Task: estimate the r²SCAN result for Fe$_{2}$PdPt$_{6}$ (space group C2/m).
Answer: 3d orbital population per Fe atom (occupied states) 6.4, occupied Fe 3d band center relative to the Fermi level -3.86 eV, 4d orbital population per Pd atom (occupied states) 9.3, occupied Pd 4d band center relative to the Fermi level -3.08 eV, 5d orbital population per Pt atom (occupied states) 9.0 and occupied Pt 5d band center relative to the Fermi level -3.49 eV

Task: estimate the r²SCAN result for Cs3RbOs2O8 (space group P-3m1).
Answer: 5p orbital population per Cs atom (occupied states) 5.9, centre of gravity of the occupied Cs 5p states with respect to the top of the valence band -8.91 eV, 4p orbital population per Rb atom (occupied states) 5.9, centre of gravity of the occupied Rb 4p states with respect to the top of the valence band -11.17 eV, 5d orbital population per Os atom (occupied states) 5.1 and centre of gravity of the occupied Os 5d states with respect to the top of the valence band -6.01 eV

Q: What does r²SCAN give for RbNpO$_{4}$ (space group P2$_{1}$/c)?
A: The 4p orbital population per Rb atom (occupied states) is 6.0, the centre of gravity of the occupied Rb 4p states with respect to the top of the valence band is -8.94 eV, the 6d orbital population per Np atom (occupied states) is 1.7, the centre of gravity of the occupied Np 6d states with respect to the top of the valence band is -3.38 eV, the 5f orbital population per Np atom (occupied states) is 3.6 and the centre of gravity of the occupied Np 5f states with respect to the top of the valence band is -1.99 eV.

Q: What does r2SCAN+rVV10 give for Ru3(CO)6Cl6·8H2O (space group P-1)?
A: The 2p orbital population per O atom (occupied states) is 4.7, the centre of gravity of the occupied O 2p states with respect to the top of the valence band is -7.82 eV, the 3p orbital population per Cl atom (occupied states) is 5.5 and the centre of gravity of the occupied Cl 3p states with respect to the top of the valence band is -4.11 eV.

Q: What does r²SCAN give for NaDyPd$_{6}$O$_{8}$ (space group Pm-3)?
A: The 5d orbital population per Dy atom (occupied states) is 1.3, the occupied Dy 5d band center relative to the Fermi level is -4.93 eV, the 4d orbital population per Pd atom (occupied states) is 8.6, the occupied Pd 4d band center relative to the Fermi level is -3.10 eV, the 2p orbital population per O atom (occupied states) is 4.9 and the occupied O 2p band center relative to the Fermi level is -4.95 eV.

Q: What does r²SCAN give for Y3FeSn3 (space group C2/m)?
A: The 4d orbital population per Y atom (occupied states) is 2.1, the occupied Y 4d band center relative to the Fermi level is -1.86 eV, the 3d orbital population per Fe atom (occupied states) is 6.7, the occupied Fe 3d band center relative to the Fermi level is -2.56 eV, the 5s orbital population per Sn atom (occupied states) is 1.4 and the occupied Sn 5s band center relative to the Fermi level is -7.73 eV.

Task: estimate the r2SCAN+rVV10 result for Ce$_{4}$Sb$_{3}$ (space group I-43d).
Answer: 5p orbital population per Sb atom (occupied states) 3.6 and occupied Sb 5p band center relative to the Fermi level -2.62 eV

Task: estimate the r2SCAN+U result for Ba2Cu4Te4O11Cl4 (space group P-1).
Answer: 5p orbital population per Ba atom (occupied states) 6.0, centre of gravity of the occupied Ba 5p states with respect to the top of the valence band -11.47 eV, 3d orbital population per Cu atom (occupied states) 9.5, centre of gravity of the occupied Cu 3d states with respect to the top of the valence band -2.64 eV, 5s orbital population per Te atom (occupied states) 1.4 and centre of gravity of the occupied Te 5s states with respect to the top of the valence band -9.21 eV

Task: estimate the r²SCAN result for Sr2Pd3CuAs4 (space group P-4m2).
Answer: 4d orbital population per Pd atom (occupied states) 9.3, occupied Pd 4d band center relative to the Fermi level -3.46 eV, 3d orbital population per Cu atom (occupied states) 9.8, occupied Cu 3d band center relative to the Fermi level -2.84 eV, 4s orbital population per As atom (occupied states) 1.7 and occupied As 4s band center relative to the Fermi level -11.18 eV

Q: What does r2SCAN+U give for V$_{4}$Si$_{4}$O$_{13}$ (space group P-1)?
A: The 3d orbital population per V atom (occupied states) is 3.3, the centre of gravity of the occupied V 3d states with respect to the top of the valence band is -2.17 eV, the 3p orbital population per Si atom (occupied states) is 0.9, the centre of gravity of the occupied Si 3p states with respect to the top of the valence band is -7.32 eV, the 2p orbital population per O atom (occupied states) is 5.1 and the centre of gravity of the occupied O 2p states with respect to the top of the valence band is -5.66 eV.

Q: What does r²SCAN give for Ca$_{3}$Au$_{8}$In (space group R3m)?
A: The 5d orbital population per Au atom (occupied states) is 9.7, the occupied Au 5d band center relative to the Fermi level is -4.80 eV, the 5s orbital population per In atom (occupied states) is 1.6, the occupied In 5s band center relative to the Fermi level is -5.09 eV, the 5p orbital population per In atom (occupied states) is 2.7 and the occupied In 5p band center relative to the Fermi level is -2.63 eV.

Task: estimate the r2SCAN+U result for La$_{3}$VO$_{5}$(OH)$_{3}$ (space group P2$_{1}$/m).
Answer: 2p orbital population per O atom (occupied states) 4.8, centre of gravity of the occupied O 2p states with respect to the top of the valence band -3.79 eV, 1s orbital population per H atom (occupied states) 0.3 and centre of gravity of the occupied H 1s states with respect to the top of the valence band -7.16 eV

Q: What does r²SCAN give for Hf2ZrSb (space group Cmcm)?
A: The 5d orbital population per Hf atom (occupied states) is 3.1, the occupied Hf 5d band center relative to the Fermi level is -1.73 eV, the 4d orbital population per Zr atom (occupied states) is 3.1, the occupied Zr 4d band center relative to the Fermi level is -1.61 eV, the 5s orbital population per Sb atom (occupied states) is 1.4 and the occupied Sb 5s band center relative to the Fermi level is -10.57 eV.

Task: estimate the r²SCAN result for Cs2RbOsO4 (space group C2).
Answer: 2p orbital population per O atom (occupied states) 5.0 and centre of gravity of the occupied O 2p states with respect to the top of the valence band -3.90 eV

Q: What does r²SCAN give for LaMg$_{5}$In$_{7}$ (space group Imm2)?
A: The 5d orbital population per La atom (occupied states) is 2.3, the occupied La 5d band center relative to the Fermi level is -2.10 eV, the 4f orbital population per La atom (occupied states) is 0.2, the occupied La 4f band center relative to the Fermi level is -0.91 eV, the 5s orbital population per In atom (occupied states) is 1.4 and the occupied In 5s band center relative to the Fermi level is -5.41 eV.

Task: estimate the r²SCAN result for CaMn$_{6}$AlGe$_{5}$ (space group Cm).
Answer: 4p orbital population per Ge atom (occupied states) 3.2 and occupied Ge 4p band center relative to the Fermi level -3.33 eV

Task: estimate the r2SCAN+rVV10 result for KMnNpTe3 (space group P21/m).
Answer: 3p orbital population per K atom (occupied states) 6.0, centre of gravity of the occupied K 3p states with respect to the top of the valence band -14.55 eV, 3d orbital population per Mn atom (occupied states) 5.4, centre of gravity of the occupied Mn 3d states with respect to the top of the valence band -3.72 eV, 6d orbital population per Np atom (occupied states) 2.1 and 5f orbital population per Np atom (occupied states) 4.2

Q: What does r²SCAN give for CaMg$_{4}$Cu$_{2}$ (space group Cmmm)?
A: The 3d orbital population per Cu atom (occupied states) is 9.9 and the occupied Cu 3d band center relative to the Fermi level is -3.02 eV.

Q: What does r²SCAN give for Cs2Ru(NO)(C2O4)Cl3 (space group P-1)?
A: The 5p orbital population per Cs atom (occupied states) is 6.0, the centre of gravity of the occupied Cs 5p states with respect to the top of the valence band is -6.93 eV, the 4d orbital population per Ru atom (occupied states) is 6.2, the centre of gravity of the occupied Ru 4d states with respect to the top of the valence band is -2.75 eV, the 2p orbital population per C atom (occupied states) is 1.9 and the centre of gravity of the occupied C 2p states with respect to the top of the valence band is -6.98 eV.

Task: estimate the r2SCAN+rVV10 result for LaTe$_{2}$ (space group Immm).
Answer: 5d orbital population per La atom (occupied states) 1.9, 4f orbital population per La atom (occupied states) 0.2, centre of gravity of the occupied La 4f states with respect to the top of the valence band -1.04 eV, 5s orbital population per Te atom (occupied states) 1.7, centre of gravity of the occupied Te 5s states with respect to the top of the valence band -10.38 eV and 5p orbital population per Te atom (occupied states) 4.4

Q: What does r²SCAN give for Ca$_{5}$(BO$_{3}$)$_{3}$F (space group Cm)?
A: The 2p orbital population per B atom (occupied states) is 1.1, the centre of gravity of the occupied B 2p states with respect to the top of the valence band is -4.06 eV, the 2p orbital population per O atom (occupied states) is 5.1, the centre of gravity of the occupied O 2p states with respect to the top of the valence band is -2.40 eV, the 2p orbital population per F atom (occupied states) is 5.8 and the centre of gravity of the occupied F 2p states with respect to the top of the valence band is -4.12 eV.

Q: What does r²SCAN give for Ta$_{2}$V$_{3}$Ge (space group P6$_{3}$/mmc)?
A: The 5d orbital population per Ta atom (occupied states) is 4.0, the occupied Ta 5d band center relative to the Fermi level is -1.82 eV, the 3d orbital population per V atom (occupied states) is 4.0, the occupied V 3d band center relative to the Fermi level is -1.45 eV, the 4s orbital population per Ge atom (occupied states) is 1.3 and the occupied Ge 4s band center relative to the Fermi level is -9.58 eV.

Task: estimate the r2SCAN+rVV10 result for C$_{16}$H$_{13}$BrO$_{2}$ (space group Cc).
Answer: 4p orbital population per Br atom (occupied states) 5.0 and centre of gravity of the occupied Br 4p states with respect to the top of the valence band -3.05 eV

Q: What does r²SCAN give for V2ZnGa (space group P4/mmm)?
A: The 4p orbital population per Ga atom (occupied states) is 2.9 and the occupied Ga 4p band center relative to the Fermi level is -3.56 eV.